Computed values

We ran r²SCAN on La2NiGaSi2 in Imm2, #44 and found that its avg. Bader vol. (La) is 22.2 Å3, its avg. Bader vol. (Ni) is 17.9 Å3, its avg. Bader vol. (Ga) is 21.2 Å3 and its avg. Bader vol. (Si) is 22.8 Å3.

We ran r²SCAN on Y4AgIn3 in P4/mmm and found that its avg. Bader vol. (Y) is 18.2 Å3, its avg. Bader vol. (Ag) is 29.9 Å3 and its avg. Bader vol. (In) is 34.8 Å3.

When Ba4SeS3 in P2/m, #10 is calculated with r2SCAN+rVV10 shifted to the HSE06 gap, the calculated absorption onset relative to the band gap is 0.28 eV, the lowest photon energy with direct absorption coefficient α_dir ≥ 10 μm⁻¹ is 3.67 eV, the optical absorption coefficient for vertical transitions at a wavelength of 589 nm is 0.00 per μm and the ideal solar cell efficiency for a 0.5 μm thick absorber with direct absorption only is 5.0 %.

We ran r2SCAN+rVV10 on Cs2AsS5 in P-1, #2 and found that its n-type DOS effective mass is 1.6 m_0, its effective density of states at the conduction band edge at 300 K is 5.3e+19 per cm³, its energy separation between the two lowest conduction bands is 0.26 eV, its effective hole mass is 2.5 m_0, its hole DOS mass m_dh is 3.1 m_0 and its hole effective density of states (Nv) at 300 K is 1.4e+20 per cm³.